First-principles data

vapor-phase conversion of RhCl3 to Rh(N(CH3)2)Cl2 by ligand exchange with SiH3N(CH3)2 (byproduct SiH3Cl)
functional: ωB97X-D3(BJ)
remark: a ground state's spin is unsure
Rh–Cl interatomic distance for the bond that reacts in the first reactant: 2.16 Å
Mayer bond order (MBO) of the reactive Rh–Cl bond in the first reactant: 1.09
first reactant's Hirshfeld charge on rhodium: 0.47 e

exchange reaction RhCl3(g) + SiH2Cl2(g) → RhHCl2(g) + SiHCl3(g)
functional: ωB97X-D3(BJ)
remark: a ground state's spin is unsure
Rh–Cl interatomic distance for the bond that reacts in the first reactant: 2.16 Å
Mayer bond order (MBO) of the reactive Rh–Cl bond in the first reactant: 1.09
first reactant's Hirshfeld charge on rhodium: 0.47 e

transition state for the gas-phase protolysis reaction Rh(CH3O)2Cl + CH3OH → Rh(CH3O)3 + HCl, on the singlet surface
functional: ωB97X-D3(BJ)
length of the Rh-Cl bond being cleaved: 2.58 Å
Rh–Cl Mayer BO (bond being broken): 0.41
length of the H-O bond being cleaved: 1.58 Å
H–O Mayer BO (bond being broken): 0.12
bond-forming Rh···O distance: 1.90 Å
Mayer bond order (MBO) of the Rh–O bond being formed: 0.75